Simulation summary

formula & symmetry & system & method & remark & result \\
\hline
a-InZnO (In:Zn = 1:2) & - & Zn atom (bonded to 4 O; to 5 O without the defect; 3.80 Å from the defect) at interstitial H (charge -1; as a hydroxyl; nearest metals Zn at 2.4 Å, Zn at 2.4 Å, In at 2.6 Å, In at 2.7 Å and Zn at 2.7 Å) & r2SCAN & such values missed their lab check; a learned potential made the glass; it may ionize in a larger cell; metals trap two of the electrons, and in HSE06 such forms are almost never as stable as charge +1; includes a lasting rearrangement of the glass & ⁶⁷Zn quadrupolar coupling constant C_Q 23.6 MHz; asymmetry parameter of the nuclear quadrupole interaction 0.69 \\
ordered In0.25Al0.75P & P-43m & iridium substituting for aluminum, chemically ordered alloy & DD-RSH-CAM & - & photoluminescence linewidth at room temperature for recombination of a conduction-band electron with the defect in charge state +1 0.23 eV \\
AlSb & F-43m & interstitial Mg, charge +2, no free-carrier scattering, 1e20 defects/cm³ & r²SCAN + T-matrix and Boltzmann transport & this method missed its lab check on dopants that give free carriers; the defect's scattering is probably a little low & mean defect scattering rate of 0.5 THz phonons 0.013 ns⁻¹; mean defect scattering rate of 1 THz phonons 0.36 ns⁻¹; mean defect scattering rate of 1.5 THz phonons 4.8 ns⁻¹; mean defect scattering rate of 2 THz phonons 24 ns⁻¹; mean defect scattering rate of 3 THz phonons 67 ns⁻¹ \\
one extra Sb atom in carbon-doped silicon oxide (SiCOH) with a 1:3 methyl-to-Si ratio & - & average of the lowest-energy sites of the cells & HSE06 on r²SCAN geometries & not checked against measurements; the glass is a bond-switching model & (+2/+1) defect level above the top of the valence band 1.25 eV; (+1/0) defect level above the top of the valence band 3.15 eV; (0/−1) defect level above the top of the valence band 5.61 eV \\
Si0.5Ge0.5(100)-(2×1):H (one H per dimer atom) & - & etch step (*Si)2(*SiH)Ge(OH) + H2O(g) + H2O(g) → (*Si)2Ge(OH)2 + *SiH2 + H2O(g) (H2O breaking the Ge-Si dimer bond, with a second H2O as the proton's relay), Ge site with initial bond lengths Ge-O 1.81 Å and Ge-Si 2.40, 2.41, 2.46 Å, breaking the 2.46 Å bond, 1.22 nm² cell & HSE06-D3(BJ)//r²SCAN+rVV10 & its k-points omit Γ, so the gap may be too wide; one random arrangement of the alloy; the saddle may be that of another motion & calculated thin-slab energy gap at the reaction saddle point, taking surface states into account 1.95 eV \\
amorphous Ga-Zn oxide (Ga:Zn = 2:1) & - & O atom (bonded to 1 Ga and 2 Zn; to 1 Ga and 3 Zn without the defect; 3.13 Å from the defect) at an O vacancy holding two H (charge 0; as two H on metals; the missing O was bonded to 2 Ga and 2 Zn; nearest metals Ga at 2.2 Å, Ga at 2.4 Å, Zn at 2.5 Å, Zn at 2.6 Å and Ga at 3.6 Å) & LAK on r²SCAN geometries & such values missed their lab check; a learned potential made the glass & C_Q (e²qQ/h) of ¹⁷O 3.92 MHz \\
α-cristobalite SiO2(101) slab with 4.9 single Si–OH groups per square nanometer of surface & - & reaction Si-O-H* + SiCl4 → Si-O-SiCl3* + HCl (next cycle's ligand exchange; following O-H* + SiCl4 → O-SiCl3* + HCl and then O-SiCl3* + H2O → O-SiCl2(OH)* + HCl and then O-SiCl2(OH)* + H2O → O-SiCl(OH)2* + HCl and then O-SiCl(OH)2* + H2O → O-Si(OH)3* + HCl; the grafted Si is bonded to one O of the surface), simulation cell of area 1.63 nm² & rev-vdW-DF2//r²SCAN+rVV10 & r2SCAN+rVV10 missed its lab check on barriers; a higher saddle may lie on the way & E(TS) − E(adsorbed reactants) 0.79 eV; energy of the activated complex with the isolated reactants taken as zero 0.38 eV; Ea,rev (from adsorbed products) 0.89 eV; effective barrier with desorption included (largest climb from any state to a later one along the reaction path) 0.79 eV \\
a-GaZnO (Ga:Zn = 1:2) & - & O atom (bonded to 3 Zn; 2.81 Å from the defect) at interstitial H (charge -1; as a hydroxyl; nearest metals Ga at 2.5 Å, Zn at 2.6 Å, Zn at 2.7 Å, Zn at 2.8 Å and Ga at 2.8 Å) & r2SCAN & such values missed their lab check; a learned potential made the glass; metals trap two of the electrons, and in HSE06 such forms are almost never as stable as charge +1 & C_Q (e²qQ/h) of ¹⁷O 4.21 MHz; asymmetry parameter of the nuclear quadrupole interaction 0.48 \\
Zr4Al3 & P6/mmm & defect pair of the zirconium vacancy and an interstitial nitrogen atom, V_Zr at Wyckoff 2d & r2SCAN & probably only metastable against splitting into two defects & point-defect relaxation volume from a 189-site supercell calculation 1.1 Å³; d_min(defect–Zr) 2.12 angstrom; distance from the N defect atom to the center of the vacant site 1.65 angstrom; Q_Bader(N), defect atom -1.69 e \\
amorphous mixed oxide of indium, gallium and zinc in the atomic proportions 2:3:1 & - & Zn atom (bonded to 5 O; 3.94 Å from the defect) at an O vacancy holding one H (charge +1; as H on metal; the missing O was bonded to 1 In, 2 Ga and 1 Zn; nearest metals Ga at 2.0 Å, Zn at 2.1 Å, In at 2.3 Å, Ga at 2.4 Å and Ga at 3.4 Å) & r2SCAN & such values missed their lab check; a learned potential made the glass; includes a lasting rearrangement of the glass & ⁶⁷Zn quadrupolar coupling constant C_Q 20.1 MHz; asymmetry parameter of the nuclear quadrupole interaction 0.46 \\
amorphous In3GaZn2O8 with an amorphous HfO2 overlayer & - & O atom (bonded to 1 H at 0.97 Å and 2 Hf at 2.10 to 2.29 Å; bonded to the added H; 1.4 Å into the amorphous HfO2 from the interface) at an O vacancy with added 2 H (charge +4; 0.7 Å into the amorphous HfO2 from the interface) in a stack & HSE06 ΔSCF & atoms' shifts narrowly missed their lab check; one small model of the interface; includes a wider rearrangement of the stack; the passivant doesn't stay bonded at the defect & O 1s core-level shift relative to the same atom in the defect-free structure 2.55 eV \\
Ge(111), with one H on each top Ge atom & - & ordered monolayer of the alkyne C20H38 (Ge-H* + R-C≡CH → Ge-CH=CHR*, R = octadecyl) & rev-vdW-DF2 & this kind of calculation missed its lab check & energetically most favourable coverage on a per-molecule basis, of 3.61 and 4.81 4.81 molecules/nm² \\
the reaction Ru(acac)2(CO)2* → Ru(acac)(CO)2* + acac* on Ru(0001) precovered with 4.4 C2H5 per nm² & - & 1.59 nm² cell, acac: acetylacetonate & rev-vdW-DF2 & the layer rearranges into a higher form than its reference, and a lower one may exist; the search may have missed a lower arrangement of the layer; a lower path may have been missed & ruthenium-oxygen distance in the activated complex (bond being broken) 2.86 angstrom; ν_imag of the transition state (magnitude, slab frozen) 66 cm^-1; net Bader charge on the adsorbate in the activated complex -1.47 e; zero-point energy contribution to the forward activation barrier -0.04 eV \\
Zn on the Ti site at the (131) twin boundary in C54 TiSi2 & - & in place of one titanium atom 0.4 Å off the boundary plane, one impurity atom per 0.73 nm², indexed with a < b < c & r2SCAN & not checked against measurements & E_seg relative to a substitutional site in bulk TiSi2 (negative if bound) -0.15 eV \\
rutile TiO2 & P42/mnm & osmium substituting for titanium, charge 0, spin 1, about D2h symmetry, nucleus: Os with 6 O at 1.95 to 2.01 Å, part of the defect and with the most spin & HSE06 & transition-metal guests' couplings missed their lab check; much of the isotropic part may be the PAW potential's error; the PAW potential made test molecules' isotropic parts too large; the orbital term is left out, and may be large; the isotropic part lacks core polarization; in a test radical the isotropic part was over 25% off the all-electron value & isotropic part of the ¹⁸⁹Os hyperfine tensor -351 MHz \\
a-InZnO (In:Zn = 1:1) & - & O atom (neighbours In at 2.05 Å (which has 5 O), Zn at 2.16 Å (5 O), In at 2.18 Å (6 O), In at 2.22 Å (6 O)), undefected host, quenched structure no. 6, broadening width 1 eV, energies corrected to reproduce the experimental peak in ZnO & r²SCAN with half a core hole & such values missed their lab check; a learned potential made the glass & O K-edge absorption threshold (taken at a cross-section of 0.25 Mb) 531.40 eV; intensity-weighted mean energy of the O K-edge absorption (528–548 eV) 538.47 eV; energy position of peak 1 of 4 in the O K-edge X-ray absorption near-edge structure 533.8 eV; hν at the 2nd of 4 O K-edge absorption maxima 537.8 eV; energy of the 3rd of 4 peaks in the O K-edge XAS spectrum 540.6 eV; X-ray absorption peak energy Ep (O K edge, 4th of 4 peaks) 544.5 eV \\